When Bi substituting for Sn (next to 6 Pd and 3 Pt) in PdPtSn (P-62m) (1 in 9) is calculated with r2SCAN meta-GGA, the density of electronic states g(E) within roughly 0.4 eV on either side of the Fermi level is 0.236 states/eV per atom.
We ran r2SCAN meta-GGA on substitutional copper on the iron site (next to 4 Fe and 8 Ni) in Fe3Ni5 (Cmmm) (1 of 12 replaced) and found that its density of electronic states g(E) within roughly 0.4 eV on either side of the Fermi level is 0.643 states/eV per atom, its electron spin polarization in an energy window around E_F is -58.06 %, its total magnetic moment per cell is 47.13 Bohr magnetons and its highest spin moment of any atom is 3.156 Bohr magnetons.
We ran HSE06 hybrid DFT on substitutional arsenic on the tellurium site (site 1 of 3) in MgTe (R3m) (1 of 21 replaced) and found that its calculated largest eigenvalue gap in the neighborhood of the Fermi level is 2.081 eV, its calculated E_LUMO − E_HOMO is 0.869 eV, its total magnetic moment per cell is 1 Bohr magnetons and its highest spin moment of any atom is 0.419 Bohr magnetons. In experiments on undoped MgTe (phase not stated), the band gap is 3.49 eV.
When neutral antisite titanium on the aluminum sublattice in Ti3Nb2Al2C3 (R-3m) (40-site supercell, all Δμ = 0 relative to the elemental phases) is calculated with r2SCAN meta-GGA, the E_f is 1.14 eV.
When a Sn2Ge3Te5(010) slab (Cm) (film 6.4 angstroms in thickness) is calculated with HSE06 hybrid DFT, the calculated lowest direct bandgap is 0.666 eV.
When neutral interstitial carbon in AgIn4 (I4/mmm) (Ag-rich case, periodic cell with 25 atoms) is calculated with MS-PBEl (remark: doubtful: it includes the strain energy of another functional's geometry), the E_f is 3.20 eV.
We ran r2SCAN meta-GGA on a (100) slab of Ta2Al3 (about 9 Å thick, with germanium in place of the outermost aluminum) and found that its WF is 4.15 eV.
When TiRuRhAl (F-43m) is calculated with r2SCAN meta-GGA, the a-axis lattice constant is 6.048 angstrom.
We ran r2SCAN+D3(BJ)-ATM on a Cd2ZnTe3(010) slab (Cc) (film 20.2 angstroms in thickness) and found that its conduction band minimum below the vacuum level is 3.90 eV.
We ran DFT (PBEsol) on neutral antisite cadmium on the mercury sublattice (site 2 of 4) in CdHg4S2Se3 (Imm2) (30-site supercell, all Δμ = 0 relative to the elemental phases) and found that its E_f is -0.85 eV.
We ran OFR2 on a Mg2Au3Bi(101) slab (P4/mmm) (film 12.7 angstroms in thickness) (remark: doubtful: it includes the strain energy of another functional's geometry) and found that its surface energy γ is 0.92 J m-2.
We ran DFT (PBEsol) on Ti4IrCu (P4/mmm) and found that its mean atomic volume is 15.0 Å³/atom.